Calculated properties

Formula; Case; Theory; Remark; Result
Si-C bond cleavage of the SiF3-CH2Cl cluster by the OH⁻ anion in aqueous solution (pristine or plasma-exposed low-k film model); explicit solvation by 3 further H2O, 1 mol dm⁻³ etchant, by an associative mechanism; ωB97M-V/SMD//B3LYP-D4; this method missed its lab check; "gas-phase electronic contribution to ΔG‡ at 25 °C 144.0 kJ mol⁻¹; continuum solvation term of the activation Gibbs energy ΔG‡ at 25 °C -13.1 kJ mol⁻¹; ΔZPE‡ at 25 °C -10.0 kJ mol⁻¹; finite-temperature enthalpy correction to the Gibbs free energy barrier (without ZPVE) at 25 °C -3.8 kJ mol⁻¹; entropy term (-TΔS) of the free energy barrier at 25 °C 8.4 kJ mol⁻¹"
V_O near the interface of m-HfO2 (001) over amorphous SiO2; located in the monoclinic-phase HfO2, 1.5 Å off interface #1; HISS; "one site in one model; a lower state of another sort isn't counted; the same calculation in HSE06 missed its lab check"; CTL (+2/+1) relative to the m-HfO2 VBM 3.93 eV
diamond cubic silicon; Pt on a lattice site next to Sb on a lattice site, total magnetization (μB): 0 for q = +1, 1 for q = 0; HSE06; such values missed their lab check; "Franck–Condon energy EFC in final charge state +1, from the ground-state geometry of initial charge state 0 0.14 eV; Huang–Rhys factor S for relaxation in charge state +1 from the geometry of charge state 0 8.3; effective phonon energy at charge +1, +1/0 configuration coordinate 17 meV; Franck–Condon energy EFC in final charge state 0, from the ground-state geometry of initial charge state +1 0.14 eV; Huang–Rhys factor S for relaxation in charge state 0 from the geometry of charge state +1 8.3; effective phonon energy at charge 0, +1/0 configuration coordinate 16 meV"
reaction Ru(acac)2(CO)2* + H* → Ru(acac)(CO)2* + Hacac* on Ru(10-11); Hacac: acetylacetone (enol), acac: acetylacetonate; RPBE//rev-vdW-DF2; "the path may rise further; the barrier may be far too high, as the path may not begin at the reactant's lowest pose; only an estimate, as no saddle converged"; Ea relative to separately adsorbed reactants 1.54 eV
non-crystalline In-Ga oxide of metal composition In:Ga = 2:1; "O atom (bonded to 4 In; to 3 In without the defect; 3.81 Å from the defect) at an O vacancy (charge 0; the missing O was bonded to 4 In; nearest metals In at 1.7 Å, In at 1.9 Å, In at 2.3 Å, In at 2.4 Å and Ga at 3.5 Å)"; HSE06 on r²SCAN geometries; "such values missed their lab check; a learned potential made the glass; it may ionize in a larger cell"; ¹⁷O quadrupole coupling constant (C_Q) 3.80 MHz
bare W(110); "Cl atom (in Cl3Ti; bonded to Ti, and to W of the surface; one of 2 alike) of the adsorbed product of the step TiCl4 → TiCl3* + Cl*, coverage 0.88 per nm²"; r²SCAN ΔSCF on r²SCAN+rVV10 geometries; "its lab check passed, but had no case like this; the product may have lower forms"; EB(Cl 2p3/2) (EF = 0, calibrated to one experimental line) 198.93 eV
gaseous Mg(tBu)Cl; name: (tert-butyl)chloromagnesium; binary-encounter-Bethe (BEB) theory on Hartree-Fock orbitals with an ωB97M-V threshold; this method missed its lab check; σ_max (total electron-impact ionization) 16.8 Å²
bare Ta(110); reaction Ni(CO)4 → Ni(CO)3* + CO* (dissociative adsorption), 1.23 nm² cell; RPBE//r²SCAN+rVV10; not checked against measurements; "pre-reaction adsorption energy, negative when bound -4.08 eV; reaction energy from separated reactants to product -3.94 eV; best-site reaction energy, separated reactants to product (best of the sites found) -5.05 eV"
gas-phase reaction BCl3 + CH3CH2OH → BCl2OCH2CH3 + HCl; -; transition-state theory with Eckart tunneling on r²SCAN-D4//ωB97X-D3(BJ); the same calculation in ωB97M-V missed its lab check on rates; "common logarithm of the high-pressure limiting rate coefficient in cm³ molecule⁻¹ s⁻¹ at 100 °C -15.2; common logarithm of the high-pressure limiting rate coefficient in cm³ molecule⁻¹ s⁻¹ at 200 °C -15.0; common logarithm of the high-pressure limiting rate coefficient in cm³ molecule⁻¹ s⁻¹ at 300 °C -14.9; common logarithm of the high-pressure limiting rate coefficient in cm³ molecule⁻¹ s⁻¹ at 400 °C -14.8"
Si0.5Ge0.5(100)(2×1) with one F per dimer atom; etch step (*GeF)(*Si)2SiF + F(g) → (*Si)2SiF2 + *GeF• (F• breaking the Si-Ge dimer bond, from the Si side), before the step the site Si has bonds of 1.59 (to F), 2.35 and 2.36 (to Si) and 2.47 Å (to Ge), 1.22 nm² slab cell; r²SCAN+rVV10; one random arrangement of the alloy; length of the newly formed Si-F bond in the product 1.60 angstrom
fluorine-terminated m-HfO2(001) with a bridging F density of 7.6 nm⁻²; "B atom (in B2H6; bonded to 4 H, and to Hf of the surface) of reacted B2H6 (rearranged), adsorbed at a surface density of 0.95 × 10¹⁴ per cm²"; PBEsol ΔSCF on r²SCAN+rVV10 geometries; "not checked against measurements; one of several forms of this termination; the surface is metastable, as it has a lower form; other products may be lower"; B 1s core-level shift (CLS) from the line of B with bonds to 4 H and to B in gas-phase B2H6 -2.75 eV
Nb substituting for Hf in amorphous Hf41Si11N48; arithmetic mean over sites; r²SCAN; "not checked against measurements; a learned potential made the glass"; E_f of the substitutional defect relative to bulk Nb and bulk Hf 1.41 eV